DFT results

r²SCAN+rVV10 gives triclinic C<sub>14</sub>H<sub>10</sub>N<sub>6</sub> (P-1) a mean Bader charge (C) of 0.24 e, a mean Bader charge (H) of 0.09 e and a mean Bader charge (N) of -0.71 e.
r2SCAN gives hexagonal scandium zirconium palladium telluride Sc<sub>3</sub>Zr<sub>3</sub>PdTe<sub>2</sub> (P-62m) a mean Bader charge (Sc) of 1.36 e, a mean Bader charge (Zr) of 0.66 e, a mean Bader charge (Pd) of -2.39 e and a mean Bader charge (Te) of -1.85 e.